DFT results

| Crystal | Symmetry | Theory | Bulk modulus [GPa] |
|---|---|---|---|
| SnZrSi2O7 | C2 | PBEsol | 119 |